First-principles data

LaCuW₂O₈ (lanthanum copper tungsten oxide) in P1̄, #2, P substitutional on O (P_O) (site 7 of 8), 1 in every 16 substituted | HSE06 | lattice constant a 7.149 Å | lattice constant b 7.562 Å | lattice constant c 7.660 Å | mean distance from the doped site to its nearest neighbour 2.166 Å | change in volume per atom 3.866 %
NiAl5 in P-3m1, (11-20) surface, 4.2 Å film | PBEsol (remark: doubtful) | density of states within about 0.2 eV of the Fermi level 0.516 states/eV per atom
Au-In-Sn compound Au₂InSn, (112̄0) surface slab, with a thickness of about 8 Å, orientation given in the ordered crystal's own axes | HSE03 | density of states within about 0.2 eV of the Fermi level 0.332 states/eV per atom
Ga₇As₅Sb₂ in P1, #1, neutral Ga on the As site (Ga_As) (site 3 of 5), supercell size: 28 atoms | r2SCAN | computed widest gap near the Fermi level 0.386 eV | computed gap between filled and empty levels 0.000 eV
In₂PAs in Pca2₁, #29 | PBEsol | shear modulus (Hill average) 30.31 GPa | Young's modulus (Hill average) 77.82 GPa | Poisson's ratio (Hill average) 0.284 | Vickers hardness (empirical estimate) 4.577 GPa | longitudinal speed of sound in a polycrystal 4.179 km/s | transverse speed of sound in a polycrystal 2.297 km/s
NiPtSi₄ (nickel platinum silicide) in P4/mmm, #123 | TM | volume 14.4 Å³/atom
CdHg₄Te₅ (cadmium mercury telluride) in Imm2, #44, (100) face, d_slab = 9.2 Å | r2SCAN | ionization energy 5.20 eV
Li₃SrNb₄O₁₂ (lithium strontium niobium oxide) in Im3̄, #204, S substitutional on O (S_O), 1 in every 24 substituted | r2SCAN | density of states within about 0.4 eV of the Fermi level 0.165 states/eV per atom
Ta10Ge7 in P-31m | r2SCAN | lattice constant a 7.754 Å | lattice constant c 5.384 Å | density 13.73 g/cm³ | mean distance to the nearest neighbour 2.618 Å | shortest distance between two atoms 2.520 Å
Zr₂Ge (zirconium germanide), (100) surface slab, slab thickness of about 10 Å | LDA | density of states within about 0.2 eV of the Fermi level 1.130 states/eV per atom
copper(I) tetracyanoborate in P4̄3m, #215 | HSE06 | computed band gap 4.81 eV
Ti-Ta-Ru compound Ti₃TaRu₂ in P4/mmm, #123, Mo substitutional on Ta (Mo_Ta), 1 in every 4 substituted | HSE06 | density of states within about 0.4 eV of the Fermi level 0.493 states/eV per atom
LaYCu₂Hf₄N₈ in Amm2, #38 | vdW-DF-cx (remark: doubtful: it includes the strain energy of another functional's geometry) | formation energy -1.70 eV/atom
Sc₃GaAl₄N₈ (scandium gallium aluminum nitride) in Cm, #8, Sr substitutional on Sc (Sr_Sc) (site 1 of 3), 1 in every 6 substituted | vdW-DF-cx (remark: doubtful: it includes the strain energy of another functional's geometry) | substitution energy 4.84 eV
MnNiSe₂ (manganese nickel selenide) in P3̄m1, #164 | PBEsol | density of states within about 0.2 eV of the Fermi level 0.489 states/eV per atom | mean Fermi velocity 3.611 10⁵ m/s | spin polarisation near the Fermi level 28.87 % | largest spin moment on one atom 3.493 μB
W-Ru-Pt compound W₂RuPt in I4/mmm, #139, (100) face, d_slab = 7.8 Å | PBEsol | work function 4.84 eV
Ta2NbWCo8 in P3m1, neutral Co vacancy (site 1 of 4), 36-atom cell | HSE06 (remark: doubtful: the cells may be in different spin or electronic states, so their differences needn't come from the stated change) | density of states within about 0.4 eV of the Fermi level 0.505 states/eV per atom | spin polarisation near the Fermi level 1.00 % | net spin moment of the cell 50.45 μB | largest spin moment on one atom 2.168 μB
CsK₂Cl₃ (cesium potassium chloride) in Immm, #71, (010) face, d_slab = 13.1 Å | r²SCAN+SOC (remark: doubtful: it includes the strain energy of another functional's geometry) | surface energy 0.11 J/m2
(110)-oriented Bi₃Te₂Se₂ surface in C2/m, #12, d_slab = 8.3 Å | r²SCAN+D4 | ionization energy 4.44 eV
ZrNi₂Si₃ (zirconium nickel silicide) in C2/m, #12 | LDA | density of states within about 0.4 eV of the Fermi level 0.386 states/eV per atom
Ga₃AlP₂SbAs in P1, #1 | PET-OMat-S (machine-learned potential) | shear modulus (Hill average) 38.58 GPa | Young's modulus (Hill average) 95.89 GPa | highest zone-centre vibration of the computed cell 390.6 cm⁻¹ | energy of mixing from Ga3AlP2Sb2 and Ga3AlP2As2 in the Pm structure 10.71 meV/atom | Poisson's ratio (Hill average) 0.243 | Vickers hardness (empirical estimate) 5.825 GPa
KLiPdCl₆ (potassium lithium palladium chloride) in P312, #149 | LDA (remark: without LO-TO splitting) | highest zone-center phonon frequency 373 cm-1
AuAsS4 in P-1, Sb substituting for S (site 1 of 4), 1 in 24 | HSE06+D3(BJ) | computed widest gap near the Fermi level 1.164 eV | computed gap between filled and empty levels 0.000 eV
Ir-Pt compound Ir₅Pt in Cmmm, #65, (100) face, d_slab = 7.7 Å | r²SCAN+SOC (remark: doubtful) | density of states within about 0.2 eV of the Fermi level 1.290 states/eV per atom